Calculated properties

formula, space group, functional, result
Ra2GdTaO6, Fm-3m, r2SCAN, mean Bader basin volume (Ra) 25.8 Å³; mean Bader basin volume (Gd) 14.0 Å³; mean Bader basin volume (Ta) 8.9 Å³; mean Bader basin volume (O) 14.0 Å³
BaPd2SnSb, P4/nmm, r2SCAN, "electrons per atom (filled shells, Ba 5p) 6.0; band centre from the Fermi level (filled shells, Ba 5p) -13.36 eV; electrons per atom (filled shells, Pd 4d) 9.4; band centre from the Fermi level (filled shells, Pd 4d) -3.10 eV; electrons per atom (filled shells, Sn 5s) 1.5; band centre from the Fermi level (filled shells, Sn 5s) -7.29 eV"
Fe3Pd4, C2/m, r2SCAN, "electrons per atom (filled shells, Fe 3d) 6.5; band centre from the Fermi level (filled shells, Fe 3d) -3.29 eV; electrons per atom (filled shells, Pd 4d) 9.3; band centre from the Fermi level (filled shells, Pd 4d) -3.17 eV"
Mg3AuAl3Ge2, P-62m, r2SCAN, colour CIELAB (L*) 81; colour CIELAB (a*) 4; colour CIELAB (b*) -1; colour CIELAB (C*) 4
Rb5PtAs2, P63/mmc, HSE06, computed band gap 0.00 eV
Sc6SiP2S3, C2/m, r2SCAN, field gradient Vzz (Si) 0.49 ×10²¹ V/m²; field gradient's asymmetry (Si) 0.82; field gradient Vzz (P) 0.19 ×10²¹ V/m²; field gradient's asymmetry (P) 0.02
Li2AgVSe4, I-4, r2SCAN, hole mass (in the ab plane) 1.1 m_e; hole mass (along c) 35 m_e
ScHfZrAl, Pmmm, r2SCAN, width of hyperbolic range 0.00 eV; mean interband ε2 from 800 to 2500 nm 43